- ZnS (P3m1): HSE06 hybrid DFT (remark: doubtful: it includes the strain energy of another functional's geometry) ΔH_f -0.94 eV/atom; vs expt.: ZnS (phase not stated): formation enthalpy -205 kJ/mol (298 K)
- tetragonal WRu₂Ga (No. 123): MACE-MPA-0 (machine-learned potential) ΔH_f -0.20 eV/atom
- rhombohedral GdNdO₂ (No. 166): SevenNet-0 (machine-learned potential) ΔH_f -2.82 eV/atom
- orthorhombic Li₃BiSe₄ (No. 65): GGA-PBEsol ΔH_f -0.68 eV/atom
- orthorhombic MnFe₅Co₆ (No. 65): r2SCAN meta-GGA (remark: doubtful: it includes the strain energy of another functional's geometry) ΔH_f 0.09 eV/atom
- Sr4Ir4Ga2SiGe (I4mm): PET-OMat-S (machine-learned potential) ΔH_f -0.59 eV/atom
- orthorhombic ZrNbTi₂Si₄ (No. 47): GGA-PBEsol ΔH_f -0.56 eV/atom
- tetragonal CsBe₄As₃ (No. 123): HSE06 hybrid DFT ΔH_f -0.34 eV/atom
- monoclinic Ba₆Au₃Sb₂As (No. 12), C2/m order: PET-OMat-S (machine-learned potential) ΔH_f -0.94 eV/atom
- monoclinic NaH₂I (No. 11): SCAN+rVV10 ΔH_f -0.79 eV/atom
- MgLaYAl (P-43m): HSE06 hybrid DFT (remark: doubtful: it includes the strain energy of another functional's geometry) ΔH_f -0.33 eV/atom
- hexagonal Y₃IrCuNiAl₃ (No. 190): GGA-PBEsol ΔH_f -0.64 eV/atom
- OsSn2 (Fmmm): SevenNet-0 (machine-learned potential) ΔH_f 0.00 eV/atom
- orthorhombic RuCuAl₂ (No. 44): RPA@r²SCAN (remark: doubtful: it includes the strain energy of another functional's geometry) ΔH_f -0.32 eV/atom
- PdCrTe4 (P2/m): vdW-DF-cx ΔH_f -0.21 eV/atom
- tetragonal RhCo₃Ni₂Al₆ (No. 139): mBEEF (remark: doubtful: it includes the strain energy of another functional's geometry) ΔH_f -0.83 eV/atom
- tetragonal CoPd₄Ga₅ (No. 123): MACE-MPA-0 (machine-learned potential) ΔH_f -0.51 eV/atom
- PbFe2Cl6 (P-31m): MACE-MPA-0 (machine-learned potential) ΔH_f -0.97 eV/atom
- trigonal Hg₂Mg₂SeTe₃ (No. 156): r2SCAN meta-GGA ΔH_f -0.62 eV/atom
- tetragonal Fe₂AlS₂ (No. 139): PET-OMat-S (machine-learned potential) ΔH_f -0.17 eV/atom
- orthorhombic Cs₂PdF₃Cl (No. 38): HSE06 hybrid DFT ΔH_f -2.14 eV/atom
- Ba6Se4S (C2/m): PET-OMat-S (machine-learned potential) ΔH_f -1.84 eV/atom
- monoclinic TiVB₆ (No. 8): DFT-LDA (remark: doubtful: it includes the strain energy of another functional's geometry) ΔH_f -0.56 eV/atom
- HfZrTiN3 (P2/m): GGA-PBEsol ΔH_f -1.94 eV/atom